Simulation summary

According to HSE06-D3(BJ)//r2SCAN+rVV10, the reaction InCl(g) → InCl* (adsorption of a growth species) on clean GaAs (110) facet (1.35 nm² cell) (remark: not checked against measurements) has an adsorption energy (negative values indicate binding) of -1.73 eV.